Calculated properties

When Si–O bond cleavage in Si(OH)F$_2$-OSiH$_3$ (a cluster model of SiO$_2$) by OH⁻ in aqueous solution (6 added explicit waters, c(etchant) = 1 mol/L, along the associative path) is calculated with ωB97M-V/SMD//B3LYP-D4 (remark: this method missed its lab check), the relative Gibbs energy of the post-reaction complex (25 °C, separated reactants as zero) is -34.9 kJ/mol.
We ran r²SCAN+rVV10 on the band of the rock of CH3 bonded to N (the 3rd highest in wavenumber of 3 such; one mode per cell) at the reacting site after the step Hf(NMe2)4 → Hf(NMe2)3* + NMe2* on clean GaN(10-10) (simulation cell of 1.0 nm²) (remark: the product may have lower forms) and found that its vibrational frequency in the harmonic approximation is 1073 1/cm and its ω$_{harm}$ (D in place of H) is 827 1/cm.
We ran optB88-vdW//rev-vdW-DF2 on SiH$_3$CH$_3$(a) → SiH$_2$CH$_3$(a) + H(a) on Si-terminated NbSi$_2$(10-12) predosed to a coverage of 16.3 F atoms/nm² (A = 1.53 nm²) (remark: the same calculation in rev-vdW-DF2 missed its lab check on clean surfaces' barriers; the layer has a lower arrangement that the search missed; the surface itself rearranges; the layer rearranges into a higher form than its reference, and a lower one may exist; may include a further rebuilding of the surface) and found that its E$_{TS}$ − E(gas-phase reactant) is 1.24 eV.
When gaseous CoCp(CO)(CNMe) (name: carbonyl(cyclopentadienyl)(methyl isocyanide)cobalt) is calculated with B2GP-PLYP-D3(BJ)//ωB97X-D3(BJ) (remark: not checked against measurements), the vertical detachment energy of the anion is 0.82 eV.
We ran r²SCAN+rVV10//rev-vdW-DF2 on the reaction Sc(acac)3* → Sc(CH3C(O)CHC(CH2)O)(acac)2* + H* on Al/Sc-terminated Al3Sc(111) precovered with 6.9 H per nm² (2.03 nm² cell, acac: acetylacetonate) (remark: the same calculation in rev-vdW-DF2 missed its lab check on clean surfaces' barriers; the search may have missed a lower arrangement of the layer; any barrier to entering the layer is left out) and found that its E$_{TS}$ − E(gas-phase reactant) is -1.31 eV.
When an O atom (neighbours Zn at 1.93 Å (which has 4 O), Zn at 2.03 Å (4 O), Zn at 2.11 Å (4 O), In at 2.15 Å (5 O); 2.37 Å from the defect) at an O vacancy with one H 3.5 Å away (charge -1; as H on metal; the missing O was bonded to 1 In and 3 Zn; the metals nearest to the vacant site are Zn at 1.5 Å, Zn at 2.0 Å, Zn at 2.1 Å, In at 2.1 Å and In at 3.5 Å) in amorphous In-Zn oxide (In:Zn = 1:3) is calculated with r²SCAN (remark: such values missed their lab check; a learned potential made the glass; it may ionize in a larger cell; metals trap two of the electrons, and in HSE06 such forms are almost never as stable as charge +1; the sign means little, as η is near 1), the ¹⁷O QCC (C_Q) is 2.75 MHz and the asymmetry parameter η of the electric field gradient tensor is 0.95.
We ran r²SCAN+rVV10 on the etch step (*N)SiF3 + HF(g) + H2O(g) → *NH + H2O(g) + SiF4(g) (HF breaking the last Si-N back bond, with H2O as the proton's relay; once the site has reacted with 2 HF) on amorphous Si$_3$N$_4$ with 4.3 × 10¹⁴ F/cm² and 4.3 × 10¹⁴ NH/cm² (Si center with bond distances of 1.57, 1.57 and 1.58 Å to F and 1.68 Å to N before reaction, 1.68 Å bond cleaved, 1.16 nm² simulation cell) (remark: one patch of a glass that a learned potential made; one site of one small amorphous model; the reference surface relaxed to a lower form; the surface is metastable, as it has a lower form) and found that its barrier ZPE correction (referenced to the adsorbed initial state) is 0.00 eV, its zero-point energy correction to the TS energy with respect to the isolated reactants is 0.16 eV and its zero-point energy correction to the co-adsorption energy of the two reactant molecules is 0.17 eV.
When an In atom (with a share of the trapped electrons; neighbours O at 2.15, 2.20, 2.26, 2.37 and 2.51 Å; nearest metal Ga at 2.81 Å; 1.71 Å from the defect) at an O vacancy with one H 2.6 Å away (charge -1; as H on metal; the missing O was bonded to 3 In and 1 Zn; the metals nearest to the vacant site are Ga at 1.7 Å, In at 1.7 Å, In at 2.5 Å, In at 2.9 Å and Zn at 3.2 Å) in amorphous In-Ga-Zn-O (In:Ga:Zn = 4:1:1) is calculated with HSE06 on r²SCAN geometries (remark: such values missed their lab check, which had only other elements; a learned potential made the glass; metals trap two of the electrons, and in HSE06 such forms are almost never as stable as charge +1), the C_Q (e²qQ/h) of ¹¹⁵In is -205 MHz and the asymmetry parameter η of the electric field gradient tensor is 0.31.
When the etch step (*Ge)GeF3 + Br2(g) → *GeBr + GeBrF3(g) (Br2 breaking the last Ge-Ge back bond; once the site has reacted with 2 F2) on Ge(111) with a full layer of F, one on each top Ge atom (cell area 1.25 nm²) is calculated with RPBE//r²SCAN+rVV10 (remark: not checked against measurements; an adsorbed atom starts beneath the surface), the adsorption energy before reaction (negative if bound) is 0.64 eV and the energy change of reaction, separated reactants to products after desorption is -1.94 eV.
When Al on Ga's site near the interface of amorphous Al2O3 on amorphous InGaZnO4 (4.0 Å into the amorphous InGaZnO4 from interface 1, at a site bonded to 4 O) is calculated with HISS (remark: one site in one model; shallow levels aren't counted), the q for E$_{VBM}$ ≤ E$_F$ ≤ E$_{CBM}$ in a-InGaZnO$_4$ is 0.00 e.
We ran r²SCAN-D4//ωB97X-D3(BJ) on the gas-phase oxidative addition Ru(acac)2(CO) + CH3CH2I → Ru(C2H5)(acac)2I(CO) (acac: acetylacetonate) (remark: the same calculation in ωB97M-V missed its lab check on transition metals' reaction enthalpies; the path may end in a higher isomer of the product) and found that its enthalpy of reaction at 298 K is 2.2 kJ/mol.
We ran r²SCAN+rVV10 on the band of the rock of CH3 bonded to Si (the 3rd highest in wavenumber of 3 such; one mode per cell) at the reacting site after the step N-H* + SiMe3(NMe2) → N-SiMe3* + HNMe2 on (NH$_2$ + H)/Si(100)-(2×1) with one pair on every dimer and all pairs oriented alike along the row (simulation cell of 1.2 nm²) (remark: not checked against measurements; the product may have lower forms) and found that its IR intensity per cell from the dynamic dipole normal to the surface is 0.0 km/mol.
When Nb on Zr's site next to a vacancy of O in monoclinic ZrO2 (P21/c) (charge +2, spin 1/2, on the O site with 3 Zr at a mean 2.09 Å, about C1 symmetry, nucleus: O with 3 Zr at 2.07 to 2.11 Å, 3.64 Å from the atom with the most spin) is calculated with DD-PBE0 on HSE06 geometries, the isotropic part of the ¹⁷O hyperfine tensor is -4.35 MHz, the A$_{dip}$(¹⁷O) (A∥ = A$_{iso}$ + 2A_dip) is -1.25 MHz, the ¹⁷O quadrupole coupling constant is -1.00 MHz and the atomic spin population (Voronoi partitioning) is 0.016 electrons.
We ran RPBE//r²SCAN+rVV10 on the reaction PdI2* → Pd vacancy + PdI2(g) at a top Pd atom (originally bonded to 4 Cl) on α-PdCl2(110) (1.55 nm² cell) (remark: not checked against measurements; another spin state is close in energy) and found that its desorption energy (E$_{des}$) of the etch product is 2.33 eV.
When a S dopant on an O site neighboring a Mg dopant on a Si site in α-quartz SiO$_2$ (P3$_2$21) (charge +2, C1 symmetry, atom: the defect's S, with 2 O and 1 Si as neighbours) is calculated with r²SCAN, the on-site IFC along the stiffest principal axis (rest of the lattice fixed) is 35.3 eV/Å², the middle eigenvalue of the on-site force-constant matrix with all other atoms held fixed is 30.3 eV/Å² and the on-site force constant along the softest direction (all other atoms fixed) is 13.4 eV/Å².
When an O atom (bonded to 1 In, 1 Ga and 1 Zn; 2.08 Å from the defect) at interstitial H (charge -1; as a hydroxyl; nearest metals In at 2.7 Å, Zn at 2.7 Å, Ga at 2.8 Å, Zn at 2.8 Å and Zn at 3.3 Å) in amorphous In-Ga-Zn-O (In:Ga:Zn = 5:1:6) is calculated with HSE06 on r²SCAN geometries (remark: such values missed their lab check; a learned potential made the glass; it may ionize in a larger cell; metals trap two of the electrons, and in HSE06 such forms are almost never as stable as charge +1), the ¹⁷O QCC (C_Q) is 4.51 MHz.
We ran r²SCAN-D4/SMD//B3LYP-D4 on the reaction in water with H$_2$O and SiF$_3$(OHf(OH)$_3$) as reactants and SiF$_3$(OH) and Hf(OH)$_4$ as products (in pure water, 1 M undissociated molecules, continuum solvation only) (remark: checked against only a few measurements) and found that its ΔG of reaction (25 °C) is 26.3 kJ/mol.
When gaseous PF5 (name: phosphorus pentafluoride) is calculated with binary-encounter-Bethe (BEB) theory on G0W0 levels//ωB97X-D3(BJ) (remark: not checked against measurements), the electron-impact total ionization cross section (TICS) at 20 eV is 0.570 Å², the electron-impact total ionization cross section (TICS) at 30 eV is 2.89 Å², the electron-impact total ionization cross section (TICS) at 50 eV is 5.71 Å², the electron-impact total ionization cross section (TICS) at 70 eV is 7.03 Å², the electron-impact total ionization cross section (TICS) at 100 eV is 7.74 Å² and the electron-impact total ionization cross section (TICS) at 200 eV is 7.31 Å².
When an O vacancy neighboring a N dopant on an O site in rutile GeO$_2$ (P4$_2$/mnm) (charge 0, spin 1/2, about C2v symmetry, nucleus: Ge with 5 O at 1.83 to 1.87 Å, with the most spin) is calculated with PBEsol on HSE06 geometries (remark: this charge is never the stable one), the atomic spin population (Voronoi partitioning) is 0.155 electrons.
We ran r²SCAN on a Zn atom (bonded to 4 O; 3.43 Å from the defect) at an O vacancy holding one H (charge +1; as H on metal; the missing O was bonded to 2 Ga and 1 Zn; nearest metals Ga at 1.8 Å, Ga at 1.9 Å, Zn at 2.6 Å, Zn at 2.9 Å and Ga at 3.3 Å) in amorphous oxide of Ga and Zn in the atomic ratio 1:1 (remark: such values missed their lab check; a learned potential made the glass) and found that its ⁶⁷Zn NMR quadrupolar coupling parameter C_Q is -29.4 MHz and its asymmetry parameter η of the electric field gradient tensor is 0.86.
When the reaction Mo((CH3)3CN)2Cl2* → Mo(CH3C(CH2)(CH3)N)((CH3)3CN)Cl2* + H* on Mo(110) precovered with 3.4 C2H5 per nm² (A = 1.75 nm²) is calculated with harmonic transition-state theory on RPBE//rev-vdW-DF2 (remark: it may split as it lands; may be too fast, as any rise to the separated fragments isn't counted), the decadic logarithm of the forward rate coefficient in s⁻¹ at 200 °C is -1.0, the decadic logarithm of the forward rate coefficient in s⁻¹ at 300 °C is 1.3 and the decadic logarithm of the forward rate coefficient in s⁻¹ at 400 °C is 3.0.
When an ordered monolayer of the phosphonic acid C7H9O3P (R-PO(OH)2 → RPO3H* + H*, R = benzyl, H* on a surface anion) on clean rutile SnO$_2$(110) is calculated with optB88-vdW on rev-vdW-DF2 geometries (remark: not checked against measurements; sensitive to the slab's thickness; a small difference, which magnifies errors; at one density or more, a proton has passed between the heads, so the equation gives their average form; at one density or more, protons moved, so the layer isn't quite the equation's product), the energy change per molecule added on taking the packing density from 2.33 to 3.11 per nm² (negative if energy is released) is -2.6 eV.
When the reaction Si2Cl6* → 2 SiCl3* on Ni-terminated δ-Ni2Si(100) (axes b < a < c) precovered with 13.4 Si per nm² (A = 1.05 nm²) is calculated with r²SCAN+rVV10//rev-vdW-DF2 (remark: the same calculation in rev-vdW-DF2 missed its lab check on clean surfaces' barriers; a lower path, on which other bonds change too, may exist; only an estimate, as no saddle converged), the E$_a$ from the adsorbed reactant is 0.93 eV and the E$_{TS}$ − E(gas-phase reactant) is 0.32 eV.
We ran harmonic transition-state theory on rev-vdW-DF2 on the reaction Rh(CH2CHCH2)(CO)2* + O* → Rh(CH2CHCH)(CO)2* + OH* on Rh(111) precovered with 7.9 O per nm² (1.01 nm² cell) (remark: this method missed its lab check on clean surfaces' barriers; the layer rearranges into a higher form than its reference, and a lower one may exist; the search may have missed a lower arrangement of the layer; may be too fast, as any rise to the separated fragments isn't counted) and found that its lg(k$_f$/s⁻¹) at 200 °C, site-normalised, unit coverages is -3.2, its lg(k$_f$/s⁻¹) at 300 °C, site-normalised, unit coverages is -0.3 and its lg(k$_f$/s⁻¹) at 400 °C, site-normalised, unit coverages is 1.7.
We ran HISS on a Si dangling bond backed by three C near the nitrided SiO$_2$/4H-SiC interface on the polar faces (0.7 Å into the 4H-SiC from interface 1, the Si face, (0001), of 4H-SiC against nitrided SiO2, total charge 0, reaction: Si-H + HF → Si-F + H2) (remark: one path at one site in one model; the products have a lower arrangement; not checked against measurements) and found that its E$_a$,rev is 2.77 eV and its reaction energy, ΔE is -0.88 eV.
We ran r²SCAN with HSE06 band edges on Si at an interstitial site in InAl$_3$As$_4$ (P-43m) (chemically ordered alloy) (remark: a lower state may be missing) and found that its no-phonon line energy for hole trapping by the defect in charge state +1 is 1.11 eV, its relaxation energy for hole capture in charge state +1 is 0.33 eV, its average phonon energy for hole capture in charge state +1 is 27 meV, its lower limit of the Huang-Rhys parameter for hole capture at q = +1 is 12.1, its classical barrier height E$_b$ for nonradiative h⁺ capture at q = +1 is 0.46 eV and its emission FWHM at 300 K for hole capture in charge state +1 is 0.32 eV.
We ran LAK with a full core hole on r²SCAN geometries on an O atom (neighbours Ga at 1.78 Å (which has 4 O), Ga at 1.79 Å (4 O); 3.12 Å from the defect) at an O vacancy (charge +2; the missing O was bonded to 2 In and 1 Ga; nearest metals In at 2.2 Å, In at 2.3 Å, Ga at 2.8 Å, Ga at 3.3 Å and Ga at 3.5 Å) in amorphous oxide of In and Ga in the atomic ratio 1:2 (broadened by 1 eV, energy scale aligned to the experimental peak of ZnO) (remark: not checked against measurements; a learned potential made the glass; includes a lasting rearrangement of the glass) and found that its peak absorption cross section at the oxygen K edge (1st peak out of 3) is 1.11 Mb, its oxygen K-edge photoabsorption cross section at peak 2 of 3 is 0.74 Mb and its O K-edge absorption cross section at the 3rd of 3 peaks is 0.44 Mb.
When the reaction Ti(CH3)2Cp2* → Ti(cyclo[CCHCHCHCH])(CH3)2(Cp)* + H* on Si-terminated C54-TiSi2(111) precovered with 8.8 Cl per nm² (1.82 nm² cell) is calculated with RPBE//rev-vdW-DF2 (remark: the barrier may be far too high, as the path may not begin at the reactant's lowest pose; the surface itself rearranges; counts from the reactant's rearranged layer; the top may be too high, as its layer is in a higher form than the reactant's; may include a further rebuilding of the surface), the E$_{TS}$ − E(gas-phase reactant) is 3.97 eV.
When the etch step *OH + *OH → *O + H2O(g) (H2O forming from OH and a neighbouring OH; once the site has reacted with 2 HF) on bare (001) surface of monoclinic WO$_3$ (cell area 1.08 nm²) is calculated with r²SCAN+rVV10 (remark: not checked against measurements; other bonds change too; the initial surface may have a lower form), the reaction energy to the separated products, at the best site found is 0.76 eV.
We ran HSE06 on r²SCAN geometries on an In atom (bonded to 5 O at 2.03 to 2.18 Å) in glassy In$_2$O$_3$ (defect-free, melt-quenched sample 6) (remark: such values missed their lab check, which had only other elements; a learned potential made the glass) and found that its C_Q (e²qQ/h) of ¹¹⁵In is 96 MHz.
We ran r²SCAN on interstitial F at the C-core 90° Lomer dislocation in SiC (F-43m) (Burgers vector 1/2⟨110⟩, line along ⟨110⟩, glide plane (001), core structure: 5/7 ring, one defect per 12.3 Å of line) (remark: the crystal between the cell's cores is strongly sheared) and found that its distance between F and its closest neighboring atom at the core, charge +1 is 1.71 angstrom, its Löwdin charge on F at the dislocation core in charge state +1 is -0.41 e, its separation between the most favourable binding site and the centre of the dislocation core in charge state +1 is 3.2 angstrom and its excess Voronoi volume of its most stable site in the clean dislocation core, for charge state +1 is 6.2 %.
We ran optB88-vdW//rev-vdW-DF2 on the dissociation of adsorbed MoO$_2$Br$_2$ into adsorbed MoO$_2$Br and Br on H-covered, Si-terminated tetragonal MoSi$_2$(112) (7.3 H nm⁻²) (A = 1.24 nm²) (remark: the same calculation in rev-vdW-DF2 missed its lab check on clean surfaces' barriers; the saddle has no imaginary mode on a rigid slab; the surface itself rearranges; the layer rearranges into a higher form than its reference, and a lower one may exist) and found that its E$_{TS}$ − E(gas-phase reactant) is -2.10 eV and its transition-state energy relative to that on the clean surface, both referenced to the gas phase is 0.85 eV.